First-principles data

4H-SiC [P6₃mc], Al on the Si site adjacent to Ge on the Si site, 4H polytype, charge 0, spin 1/2, on the hexagonal site of Si and the hexagonal site of Si, about C1 symmetry, nucleus: C with 3 Si at 1.88 Å and 1 Ge at 1.98 Å, 6.3 Å from the atom with the most spin by HSE06 (remark: probably depends on the cell's size) → isotropic HFCC for ¹³C 6.44 MHz, dipolar part of the ¹³C hyperfine interaction, (A∥ − A_iso)/2 9.25 MHz, integrated spin magnetization in the atom's Voronoi volume 0.084 electrons, site-projected net spin of s character (PAW sphere) 0.003 electrons, PAW-sphere p spin population of the atom 0.051 electrons
C [Fd3̄m], substitutional Be adjacent to substitutional Sn, charge +1, spin 1/2, about Cs symmetry, nucleus: C with 4 C at 1.52 to 1.55 Å, 2.37 Å from the atom with the most spin, mean of 4 alike by PBEsol on HSE06 geometries → isotropic HFCC for ¹³C 6.32 MHz, dipolar part of the ¹³C hyperfine interaction, (A∥ − A_iso)/2 2.66 MHz, integrated spin magnetization in the atom's Voronoi volume 0.018 electrons